gas-phase dissociative ionization e⁻ + Mo(cod)(CO)2 → Mo(CO)2 + cod⁺ + 2 e⁻, cod: 1,5-cyclooctadiene / ωB97M-V//ωB97X-D3(BJ) (remark: not checked against measurements; a ground state's spin is unsure) / thermochemical threshold Eth(0 K) 11.39 eV
the gas-phase dissociative electron attachment e⁻ + AlHMe2 → AlHMe + CH3⁻ / B2GP-PLYP-D3(BJ)//ωB97X-D3(BJ) (remark: not checked against measurements) / thermochemical threshold Eth(0 K) 3.50 eV
gas-phase dissociative electron attachment e⁻ + Hf(EtCp)(NMe2) → Hf(EtCp)⁻ + NMe2 / r²SCAN-D4//ωB97X-D3(BJ) (remark: not checked against measurements; a ground state's spin is unsure) / thermochemical threshold Eth(0 K) 3.21 eV
the gas-phase ion-pair formation e⁻ + CuCp(NCMe) → Cu(NCMe)⁺ + Cp⁻ + e⁻, NCMe: acetonitrile / ωB97M-V//ωB97X-D3(BJ) (remark: not checked against measurements) / thermochemical threshold Eth(0 K) 7.03 eV
dissociative electron attachment to gas-phase CF3SO3H yielding F⁻ and CF2SO2OH, parent molecule: trifluoromethanesulfonic acid / r²SCAN-D4//ωB97X-D3(BJ) (remark: not checked against measurements) / thermochemical threshold Eth(0 K) 1.80 eV
gas-phase dissociative ionization e⁻ + SiMe(NHMe) → SiMe⁺ + NHMe + 2 e⁻ / PBE0-D3(BJ)//ωB97X-D3(BJ) (remark: not checked against measurements) / thermochemical threshold Eth(0 K) 11.25 eV
gas-phase dissociative ionization e⁻ + AlCl2(StBu) → AlCl(StBu)⁺ (rearranged) + Cl + 2 e⁻ / PBE0-D3(BJ)//ωB97X-D3(BJ) (remark: not checked against measurements) / thermochemical threshold Eth(0 K) 11.51 eV
dissociative electron capture by PtO(OH) in the gas phase giving PtO + OH⁻ / B2GP-PLYP-D3(BJ)//ωB97X-D3(BJ) (remark: not checked against measurements; spin-contaminated) / thermochemical threshold Eth(0 K) 1.43 eV